Simulation summary

gaseous NbF4, name: niobium tetrafluoride by ωB97M-V//ωB97X-D3(BJ) => positive-ion energy change on relaxing from the neutral's geometry -0.87 eV
Wulff shape of tetragonal (P42/nmc) ZrO2, indexed on the primitive cell, with water at a chemical potential of -1.0 eV from a free molecule's energy at 0 K, built from the faces (001), (100), (101), (110), (112) by r²SCAN+rVV10 (remark: not checked against measurements) => area share of the (101) faces 26 %, area share of the (001) faces 1 %, area share of the (110) faces 30 %, area share of the (100) faces 5 %, area share of the (112) faces 38 %
a-InGaZnO4 obtained at a quenching rate of 3 K ps⁻¹, Zn atom (bonded to 5 O at 1.98 to 2.25 Å), quenched sample no. 7, free of defects by r²SCAN (remark: such values missed their lab check; a learned potential made the glass) => ⁶⁷Zn quadrupole coupling C_Q (eQV_zz/h) 14.2 MHz, electric field gradient asymmetry parameter 0.43
amorphous WO3 with 4.1 OH per nm² (a model of tungsten's native oxide), reaction O-[C5H13O2Si]* + Hf(NMe2)4 → O-Hf(NMe2)3* + [C5H13O2Si]NMe2 (Hf(NMe2)4 = tetrakis(dimethylamido)hafnium) at a full inhibitor layer of trimethoxy(propyl)silane (bound by Si(nPr)(OMe)3 + H* → SiC5H13O2* + CH4O; 2.0 per nm²), 1.46 nm² cell, gas at 10 Pa by transition-state theory on r²SCAN+rVV10 (remark: not checked against measurements; from a constrained structure, not a true saddle; its electronic state is in doubt; one patch of a glass that a learned potential made; with estimated vibrations) => base-10 logarithm of the per-site net rate in s⁻¹ at 150 °C, assuming no competing reactions -27.6, base-10 logarithm of the per-site net rate in s⁻¹ at 250 °C, assuming no competing reactions -23.4, base-10 logarithm of the per-site net rate in s⁻¹ at 350 °C, assuming no competing reactions -20.5
amorphous SiO2 with 4.1 OH/nm², reaction [C2H3O2]* + Ru(chd)(CO)3 → [C2H3O2]Ru(chd)(CO)2* + CO (Ru(chd)(CO)3 = tricarbonyl(1,3-cyclohexadiene)ruthenium) at a full inhibitor layer of acetic acid (bound by AcOH + OH* → C2H3O2* + H2O; 3.4 per nm²), slab cell with a surface area of 1.45 nm² by optB88-vdW//r²SCAN+rVV10 (remark: not checked against measurements; from a constrained structure, not a true saddle; one patch of a glass that a learned potential made; the slab has a lower form) => ΔE‡ relative to the separated reactants 0.76 eV, activation energy E_a referenced to the adsorbed state 1.70 eV
CHCOH/Ru(10-11) by r²SCAN+rVV10//rev-vdW-DF2 (remark: the same calculation in rev-vdW-DF2 missed its lab check) => binding energy to the surface (negative if bound) -4.24 eV, E_form (ref. CH4(g), H2O(g), H2(g)) 1.75 eV
H-transfer step from adsorbed CCHCHCCCHO to the Ir(211) surface, CCHCHCCCHO* → CCHCHCCCO* + H* by r²SCAN+rVV10//rev-vdW-DF2 (remark: not checked against measurements) => energy change of the surface reaction, each species adsorbed on its own -0.23 eV
Co atom inserted into amorphous Al2O3, energetically preferred site of each cell, arithmetic mean over cells by PBEsol on r²SCAN geometries (remark: not checked against measurements; a learned potential made the glass; an electronic state is unsure) => ε(+2/+3) − E_v 0.00 eV